Simulation summary

In experiments on CuI (F-43m), the ionisation energy is 6 eV (photoemission threshold). When a 2D sheet of CuI in No. 156 (4 layers) is calculated with DFT-HSE06, the valence band maximum below the vacuum level is 5.6 eV. We ran r2SCAN+SOC on the (110) surface of ThSi2 in I41/amd (4.3 Å film) and found that its workfunction is 3.6 eV.